Computed values

Within PET-OMat-S (machine-learned potential), GaY₂Si₂ (P4/mbm) is found to have a VRH shear modulus G of 43.75 GPa, an aggregate Young's modulus Y (VRH) of 111.4 GPa, an elastic modulus C11 of 100.3 GPa, an elastic modulus C12 of 72.55 GPa, an elastic modulus C13 of 56.57 GPa and an elastic modulus C33 of 177.2 GPa.
Within PBEsol, SrHgSi (P63/mmc) is found to have a VRH shear modulus G of 33.66 GPa, an aggregate Young's modulus Y (VRH) of 83.09 GPa, an elastic modulus C11 of 126.5 GPa, an elastic modulus C12 of 35.03 GPa, an elastic modulus C13 of 31.48 GPa and an elastic modulus C33 of 56.58 GPa.
Hf2V3Mn (R-3m) was studied in MACE-MPA-0 (machine-learned potential), where its VRH shear modulus G equals 53.31 GPa, its aggregate Young's modulus Y (VRH) equals 144.1 GPa, its elastic modulus C11 equals 224.7 GPa, its elastic modulus C12 equals 118.3 GPa, its elastic modulus C13 equals 129.1 GPa and its elastic modulus C33 equals 257.1 GPa.
Ge₂SSe (R3̄m) was studied in PET-OMAD-S (machine-learned potential), where its VRH shear modulus G equals 34.96 GPa, its aggregate Young's modulus Y (VRH) equals 89.06 GPa, its elastic modulus C11 equals 110.4 GPa, its elastic modulus C12 equals 33.53 GPa, its elastic modulus C13 equals 53.02 GPa and its elastic modulus C33 equals 90.83 GPa.
Ba4SbAs (P4/mmm) was studied in PET-OMat-S (machine-learned potential), where its VRH shear modulus G equals 11.09 GPa, its aggregate Young's modulus Y (VRH) equals 28.80 GPa, its elastic modulus C11 equals 37.53 GPa, its elastic modulus C12 equals 21.47 GPa, its elastic modulus C13 equals 11.71 GPa and its elastic modulus C33 equals 49.01 GPa.
CdPbSrO₂Br₂ (Cm) was studied in PBEsol, where its VRH shear modulus G equals 17.49 GPa, its aggregate Young's modulus Y (VRH) equals 45.86 GPa, its isotropic Poisson ratio (VRH) equals 0.311, its polycrystalline P-wave velocity equals 3.177 km s⁻¹ and its polycrystalline transverse sound velocity equals 1.665 km s⁻¹.
AlMoW₂ (P4₂/mmc) was studied in PET-OMAD-S (machine-learned potential), where its VRH shear modulus G equals 132.1 GPa, its aggregate Young's modulus Y (VRH) equals 335.3 GPa, its elastic modulus C11 equals 482.1 GPa, its elastic modulus C12 equals 119.8 GPa, its elastic modulus C13 equals 124.2 GPa and its elastic modulus C33 equals 476.7 GPa.
Al₄InSbAs₄ (R3m) was studied in PET-OMAD-S (machine-learned potential), where its VRH shear modulus G equals 30.86 GPa, its aggregate Young's modulus Y (VRH) equals 79.07 GPa, its elastic modulus C11 equals 105.9 GPa, its elastic modulus C12 equals 39.27 GPa, its elastic modulus C13 equals 33.54 GPa and its elastic modulus C33 equals 117.4 GPa.
Within PET-OMat-S (machine-learned potential), GaAuZr₂ (I4/mmm) is found to have a VRH shear modulus G of 28.54 GPa, an aggregate Young's modulus Y (VRH) of 79.16 GPa, an elastic modulus C11 of 158.9 GPa, an elastic modulus C12 of 77.26 GPa, an elastic modulus C13 of 105.7 GPa and an elastic modulus C33 of 162.3 GPa.
Sn₂Al₃CoY₃ (P6̄2m) was studied in MACE-MPA-0 (machine-learned potential), where its VRH shear modulus G equals 48.31 GPa, its aggregate Young's modulus Y (VRH) equals 120.3 GPa, its elastic modulus C11 equals 117.2 GPa, its elastic modulus C12 equals 50.44 GPa, its elastic modulus C13 equals 54.51 GPa and its elastic modulus C33 equals 162.9 GPa.
Within PET-OMAD-S (machine-learned potential), TiTaN₂ (P6̄2m) is found to have a VRH shear modulus G of 185.6 GPa, an aggregate Young's modulus Y (VRH) of 456.4 GPa, an elastic modulus C11 of 516.6 GPa, an elastic modulus C12 of 129.5 GPa, an elastic modulus C13 of 148.0 GPa and an elastic modulus C33 of 666.9 GPa.
Within PET-OMat-S (machine-learned potential), CuPtMg₄Ge₂ (P6̄m2) is found to have a VRH shear modulus G of 33.77 GPa, an aggregate Young's modulus Y (VRH) of 87.66 GPa, an elastic modulus C11 of 135.7 GPa, an elastic modulus C12 of 81.48 GPa, an elastic modulus C13 of 31.16 GPa and an elastic modulus C33 of 110.2 GPa.